DFT results

We ran PBE+D3(BJ) on Bi2Te2Se (R3m) and found that its cell parameter a is 4.309 Å, its c-axis lattice parameter is 29.52 Å, its crystallographic density D_x is 7.895 g/cm3, its average nearest-neighbor distance is 3.023 Å and its mean interlayer spacing ⟨d⟩ is 9.840 Å. Experimentally, Bi2Te2Se (kawazulite, R-3m) has a density of 7.5 g/cm³.
When In2Ga3As5 (R3m) is calculated with PBE, the cell parameter a is 4.192 Å, the c-axis lattice parameter is 51.45 Å, the crystallographic density D_x is 5.175 g/cm3, the average nearest-neighbor distance is 2.525 Å and the minimum nearest-neighbour distance is 2.484 Å.
We ran PBEsol on C substituting for Ge (site 1 of 2) in R8 Ge (R-3) (1 in 32) and found that its cell parameter a is 9.697 Å, its c-axis lattice parameter is 5.859 Å, its ⟨d_NN⟩ (dopant site, 4-fold coordination) is 2.076 Å and its change in cell volume per atom is -3.358 %.
We ran PBEsol on Nb4Ta2C3 (C2/m) and found that its cell parameter a is 11.25 Å, its lattice constant b is 3.107 Å and its c-axis lattice parameter is 7.292 Å.
We ran PBEsol on SnHfGe2O8 (I-4) and found that its cell parameter a is 4.838 Å and its c-axis lattice parameter is 10.61 Å.
When Sb2AsS2 (C2/m) is calculated with PBE+D3(BJ), the cell parameter a is 10.63 Å, the lattice constant b is 3.962 Å and the c-axis lattice parameter is 12.12 Å.
When O substituting for F in SrCa3F8 (Pm-3m) (12.5% O) is calculated with r2SCAN, the cell parameter a is 5.562 Å, the ⟨d_NN⟩ (dopant site, 10-fold coordination) is 2.640 Å and the change in cell volume per atom is 1.165 %.
When B_N in Ti2CN (R-3m) (1 in 7) is calculated with PBEsol, the cell parameter a is 3.016 Å, the c-axis lattice parameter is 14.78 Å, the ⟨d_NN⟩ (dopant site, 6-fold coordination) is 2.168 Å and the change in cell volume per atom is 1.198 %.
When GaAl2As3 (Cc) is calculated with PBEsol, the cell parameter a is 6.965 Å, the lattice constant b is 12.06 Å and the c-axis lattice parameter is 6.965 Å.
When AlScN2 (I4_1/amd) is calculated with PBEsol, the cell parameter a is 4.351 Å, the c-axis lattice parameter is 8.349 Å, the crystallographic density D_x is 4.201 g/cm3, the average nearest-neighbor distance is 2.038 Å and the minimum nearest-neighbour distance is 1.992 Å.
We ran r2SCAN on an ultrathin sheet of IrTaTe4 and found that its cell parameter a is 3.802 Å, its lattice constant b is 12.60 Å and its distance between the outermost atomic planes is 3.989 Å.
When a sheet of In2Ga2SeSTe2 is calculated with PBE, the cell parameter a is 4.063 Å, the average nearest-neighbor distance is 2.632 Å, the distance between the outermost atomic planes is 5.235 Å, the mean interatomic distance between selenium and its 3 nearest neighbouring atoms is 2.682 Å and the mean interatomic distance between sulfur and its 3 nearest neighbouring atoms is 2.574 Å.
When S_Sb in In2PSb (P3m1) (25% S) is calculated with PBEsol, the cell parameter a is 4.341 Å, the c-axis lattice parameter is 7.135 Å, the ⟨d_NN⟩ (dopant site, 4-fold coordination) is 2.664 Å and the change in cell volume per atom is -2.451 %.
When Ag_Cu in theta-CuAl2 (I4/mcm) (1 in 8) is calculated with r2SCAN, the cell parameter a is 6.032 Å, the c-axis lattice parameter is 4.866 Å, the ⟨d_NN⟩ (dopant site, 10-fold coordination) is 2.618 Å and the change in cell volume per atom is 2.564 %.
We ran PBE on wurtzite CuCl (P63mc) and found that its cell parameter a is 3.819 Å, its c-axis lattice parameter is 6.325 Å, its crystallographic density D_x is 4.115 g/cm3, its average nearest-neighbor distance is 2.333 Å and its minimum nearest-neighbour distance is 2.333 Å. Experiment gives it a = 3.91, c = 6.42 Å (wurtzite, high-temperature phase). Experiment gives CuCl (nantokite, F-43m) a density of 4.14 g/cm³ (measured specific gravity).
We ran r2SCAN on Ga6N5P (P3m1) and found that its cell parameter a is 3.285 Å and its c-axis lattice parameter is 16.30 Å.